Computed values

crystal & system & functional & Hirshfeld charge on Cr [e] & Hirshfeld net atomic charge of each oxygen atom bonded only to the central chromium atom [e] & Hirshfeld charge on each ethoxo ligand [e] \\
\hline
gaseous CrO2(OEt)2 & name: diethoxodioxochromium & ωB97X-D3(BJ) & 0.78 & -0.30 & -0.09 \\